AlAu in P-6m2; HSE06; lowest q = 0 optical phonon frequency ν_opt (minus sign if imaginary) 186.5 1/cm
Al3IrLa in I4mm, cell parameters taken from LaIrGa3; vdW-DF-C09; average DOS within approximately ±0.2 eV of the Fermi level 0.630 states/eV per atom